formula & space group & system & method & result \\
\hline
Zn₅Se₃STe & Cm & ε_biax = +1% in the (001) plane & r2SCAN & longest distance from S to its first shell of neighbours 2.396 Å; strain normal to the (001) plane -1.092 % \\
Au₂SbAsS₄ & P1 & ε_biax = -2% in the (010) plane & r2SCAN & longest distance from S to its first shell of neighbours 2.759 Å; strain normal to the (010) plane 1.766 % \\
InGaSTe & Pm & ε_biax = +1% in the (001) plane & PBEsol & longest distance from S to its first shell of neighbours 2.570 Å; strain normal to the (001) plane -0.449 % \\
CsCuS & Cmcm & - & r2SCAN & longest distance from S to its first shell of neighbours 2.145 Å \\
Ba₂Cu₃S₅ & Cmmm & - & PBEsol & longest distance from S to its first shell of neighbours 2.375 Å \\
MgIn₂SeS₃ & P1 & +3.6% [100] uniaxial strain & r2SCAN & longest distance from S to its first shell of neighbours 2.490 Å; mean transverse strain -1.251 % \\
LaAuSO₂ & P2₁ & ε_biax = -3.6% in the (001) plane & HSE06 & longest distance from S to its first shell of neighbours 2.318 Å; strain normal to the (001) plane 2.435 % \\
Ag2Al2SSe3 & C2 & +3.6% uniaxial strain along [100] & r2SCAN & longest distance from S to its first shell of neighbours 2.549 Å; mean transverse strain -1.314 % \\
HfZrS3Se & Pm & +1% uniaxial strain along [001] & HSE06+D3 & longest distance from S to its first shell of neighbours 2.568 Å; mean transverse strain -0.187 % \\
Mg₆SO₃Se₂ & P1 & - & r2SCAN & longest distance from S to its first shell of neighbours 2.432 Å \\
SnPtS₂Se₂ & C2/m & -0.8% [001] uniaxial strain & r²SCAN+D3(BJ) & longest distance from S to its first shell of neighbours 2.555 Å; mean transverse strain 0.272 % \\
wurtzite-stannite Ag₂ZnSiS₄ & - & - & r2SCAN & longest distance from S to its first shell of neighbours 2.587 Å \\